Calculated properties

1. RuCp2 adsorbed on graphite(0001), intact molecule, surface coverage 0.77 nm^-2: RPBE-D3//r2SCAN+rVV10 (remark: not checked against measurements) electronic adsorption energy ΔE_ads, exothermic negative -0.54 eV
2. O3 on InP(100)-(2×2) whose top layer is P dimers, each capped by one H, intact molecule, surface coverage 0.72 nm^-2: r2SCAN+rVV10 (remark: not checked against measurements; at best metastable, as a reacted form is lower in r2SCAN+rVV10; a bond of the surface opens) electronic adsorption energy ΔE_ads, exothermic negative -2.90 eV
3. SiCl4 on Si-terminated NiSi2(111) with a preadsorbed CO density of 7.8 × 10¹⁴ cm⁻², surface cell area 1.15 nm²: RPBE//rev-vdW-DF2 (remark: the same calculation in rev-vdW-DF2 missed its lab check on clean surfaces; an adsorbed state may be short-lived; the layer has a lower arrangement that the search missed; the layer is metastable) adsorbate binding energy (negative = attractive) 0.40 eV, ΔE_ads relative to the clean surface (positive = weaker adsorption) 0.17 eV
4. MeOH adsorbed on bare anatase TiO2(001), intact molecule, surface coverage 0.78 nm^-2: RPBE-D3//r2SCAN+rVV10 (remark: the real surface's reconstruction is left out; the surface is metastable, as it has a lower form; at best metastable, as a reacted form is lower in r2SCAN+rVV10) electronic adsorption energy ΔE_ads, exothermic negative -0.82 eV
5. atomic Cl adsorbed on Si-terminated TaSi2(10-12) precovered with 11.8 Si per nm², 1.53 nm² cell: r2SCAN+rVV10//rev-vdW-DF2 (remark: the same calculation in rev-vdW-DF2 missed its lab check on clean surfaces) adsorbate binding energy (negative = attractive) -3.80 eV, ΔE_ads relative to the clean surface (positive = weaker adsorption) -0.08 eV
6. RhCl(CO)2* on Al/Rh-terminated RhAl(110) precovered with 5.9 CH3/nm², surface cell area 1.01 nm²: r2SCAN+rVV10//rev-vdW-DF2 (remark: the same calculation in rev-vdW-DF2 missed its lab check on clean surfaces; it may split as it lands) adsorbate binding energy (negative = attractive) -2.78 eV
7. Si2H6 adsorbed on the Si-terminated Mo3Si(110) surface pre-covered by 7.4 Br nm⁻², surface cell area 1.35 nm²: rev-vdW-DF2 (remark: this method missed its lab check on clean surfaces) adsorbate binding energy (negative = attractive) -0.30 eV
8. IrH(CO)4* on O-precovered Ir(111), 7.8 O nm⁻², surface cell area 1.03 nm²: r2SCAN+rVV10//rev-vdW-DF2 (remark: the same calculation in rev-vdW-DF2 missed its lab check on clean surfaces; the layer rearranges into a higher form than its reference, and a lower one may exist; an adsorbed state may be short-lived) adsorbate binding energy (negative = attractive) -1.69 eV
9. TaCl5 on fluorinated cubic bixbyite In2O3(111) with F_br at 3.4 nm⁻², intact molecule, surface coverage 0.56 nm^-2: ωB97M-V//r2SCAN+rVV10 (remark: not checked against measurements; a bond of the surface opens) electronic adsorption energy ΔE_ads, exothermic negative -2.40 eV
10. Mo(C6H6)2 adsorbed on Si-terminated tetragonal MoSi2(112) precovered with 4.8 CH3 per nm², 1.65 nm² cell: optB88-vdW//rev-vdW-DF2 (remark: the same calculation in rev-vdW-DF2 missed its lab check on clean surfaces) adsorbate binding energy (negative = attractive) -0.75 eV, ΔE_ads relative to the clean surface (positive = weaker adsorption) 0.40 eV
11. HNMe2 adsorbed on bare rutile GeO2(110), intact molecule, surface coverage 0.93 nm^-2: ωB97M-V//r2SCAN+rVV10 (remark: depends on the slab's thickness) electronic adsorption energy ΔE_ads, exothermic negative -2.43 eV
12. NH3* on Cl-precovered Mo(321), 7.2 Cl nm⁻², surface cell area 1.11 nm²: RPBE//rev-vdW-DF2 (remark: the same calculation in rev-vdW-DF2 missed its lab check on clean surfaces) adsorbate binding energy (negative = attractive) -0.63 eV, ΔE_ads relative to the clean surface (positive = weaker adsorption) 0.13 eV
13. SiH3Cl adsorbed on Co/Si-terminated CoSi(100) precovered with 8.5 Cl per nm², 1.17 nm² cell: optB88-vdW//rev-vdW-DF2 (remark: the same calculation in rev-vdW-DF2 missed its lab check on clean surfaces; the surface itself rearranges; an adsorbed state may be short-lived) adsorbate binding energy (negative = attractive) -0.37 eV
14. Mo(C6H6)2 on unpassivated, bare W(110), intact molecule, surface coverage 0.88 nm^-2: r2SCAN+rVV10 (remark: this method missed its lab check; partly dissociated, with a bond stretched by over 18%) electronic adsorption energy ΔE_ads, exothermic negative -4.54 eV
15. Al(Me-amd)(CH3)2 adsorbed on Al/Cu-terminated η2-CuAl(001) (axes b < c < a), Me-amd: N,N'-dimethylacetamidinate: RPBE//rev-vdW-DF2 (remark: the same calculation in rev-vdW-DF2 missed its lab check) adsorbate binding energy (negative = attractive) -0.10 eV, E_form using solid Al and CH4, NH3 and H2 gases as references 5.54 eV
16. EtOH adsorbed on bare zinc-blende ZnS(110), intact molecule, surface coverage 0.82 nm^-2: HSE06-D3//r2SCAN+rVV10 (remark: the same calculation in r2SCAN+rVV10 missed its lab check) electronic adsorption energy ΔE_ads, exothermic negative -1.05 eV
17. EtOH adsorbed on AlN(10-10), with one F on each top Al and one H on each top N, intact molecule, surface coverage 1.08 nm^-2: ωB97M-V//r2SCAN+rVV10 (remark: not checked against measurements) electronic adsorption energy ΔE_ads, exothermic negative -0.85 eV
18. Si(OEt)4 adsorbed on fluorinated bixbyite Y2O3(111), with 3.1 bridging F per nm², intact molecule, surface coverage 0.52 nm^-2: RPBE-D3//r2SCAN+rVV10 (remark: not checked against measurements) electronic adsorption energy ΔE_ads, exothermic negative -1.79 eV
19. iPrOH adsorbed on bare Pd(111), coverage 0.95 per nm², intact: vdW-DF2 (remark: the same calculation in r2SCAN+rVV10 missed its lab check) electronic adsorption energy ΔE_ads, exothermic negative -0.59 eV
20. SiF4 on Ge(100)(2×1) with a single OH and a single H on each dimer, the OH groups aligned on one side of the row, intact molecule, surface coverage 0.78 nm^-2: ωB97M-V//r2SCAN+rVV10 (remark: not checked against measurements) electronic adsorption energy ΔE_ads, exothermic negative -0.68 eV
21. GaMe3 adsorbed on a free monolayer of MoSe2, coverage 0.66 per nm², intact: ωB97M-V//r2SCAN+rVV10 (remark: not checked against measurements) electronic adsorption energy ΔE_ads, exothermic negative -0.58 eV
22. CoCp(CO)2 adsorbed on Si-terminated CoSi2(111) precovered with 5.4 CH3 per nm², surface cell area 1.49 nm²: RPBE//rev-vdW-DF2 (remark: the same calculation in rev-vdW-DF2 missed its lab check on clean surfaces; the surface itself rearranges) adsorbate binding energy (negative = attractive) 0.86 eV, ΔE_ads relative to the clean surface (positive = weaker adsorption) 0.81 eV
23. MoCl5 on unpassivated, bare Al(111), intact molecule, surface coverage 0.91 nm^-2: rev-vdW-DF2 (remark: the same calculation in r2SCAN+rVV10 missed its lab check) electronic adsorption energy ΔE_ads, exothermic negative -3.41 eV
24. EtSH adsorbed on hydroxylated monoclinic ZrO2(-111), with 2.3 terminal OH, 2.3 bridging OH and 2.3 H2O per nm², intact molecule, surface coverage 0.75 nm^-2: RPBE-D3//r2SCAN+rVV10 (remark: not checked against measurements) electronic adsorption energy ΔE_ads, exothermic negative -0.81 eV
25. MgCp2 adsorbed on bare GaAs(110), coverage 0.74 per nm², intact: RPBE-D3//r2SCAN+rVV10 (remark: the same calculation in r2SCAN+rVV10 missed its lab check; partly dissociated, with a bond stretched by over 18%) electronic adsorption energy ΔE_ads, exothermic negative -0.91 eV
26. CH3NC(CH3)NCH2 on Cu(111): rev-vdW-DF2 (remark: this method missed its lab check) adsorbate binding energy (negative = attractive) -1.54 eV, formation energy (gas-phase references: CH4, NH3, H2) 4.60 eV
27. Ru(Me-amd)2(CO)2 adsorbed on Ru(10-15) precovered with 10.6 B per nm², 1.69 nm² cell, Me-amd: N,N'-dimethylacetamidinate: r2SCAN+rVV10//rev-vdW-DF2 (remark: the same calculation in rev-vdW-DF2 missed its lab check on clean surfaces; the surface itself rearranges; a bond is so stretched that an adsorbate may be little more than its pieces; the search may have missed a lower arrangement of the layer) adsorbate binding energy (negative = attractive) -3.74 eV
28. GaMe3 adsorbed on hydroxylated MgO(111), with 13.1 bridging OH per nm², intact molecule, surface coverage 1.09 nm^-2: RPBE-D3//r2SCAN+rVV10 (remark: not checked against measurements) electronic adsorption energy ΔE_ads, exothermic negative -1.11 eV
29. Ru(acac)3 adsorbed on amorphous HfO2 with 6.7 OH per nm², intact molecule, surface coverage 0.42 nm^-2: HSE06-D3//r2SCAN+rVV10 (remark: not checked against measurements; partly dissociated, with a bond stretched by over 18%; one small patch, and a learned potential made the glass) electronic adsorption energy ΔE_ads, exothermic negative -1.97 eV
30. SiMe3(NMe2) adsorbed on hydroxylated α-Al2O3(1-102), with 4.1 terminal OH and 4.1 bridging OH per nm², intact molecule, surface coverage 0.82 nm^-2: HSE06-D3//r2SCAN+rVV10 (remark: not checked against measurements) electronic adsorption energy ΔE_ads, exothermic negative -0.90 eV
31. SiH4 adsorbed on the Si-terminated NbSi2(10-12) surface pre-covered by 16.3 F nm⁻², surface cell area 1.53 nm²: optB88-vdW//rev-vdW-DF2 (remark: the same calculation in rev-vdW-DF2 missed its lab check on clean surfaces; the surface itself rearranges; it may split as it lands; the layer has a lower arrangement that the search missed; may include a further rebuilding of the surface) adsorbate binding energy (negative = attractive) -0.31 eV
32. HBr adsorbed on fluorinated hexagonal La2O3(0001), with 15.0 F per nm², coverage 0.83 per nm², intact: r2SCAN+rVV10 (remark: not checked against measurements; one of several forms of this termination; the surface is metastable, as it has a lower form; at best metastable, as a reacted form is lower in r2SCAN+rVV10) electronic adsorption energy ΔE_ads, exothermic negative -0.39 eV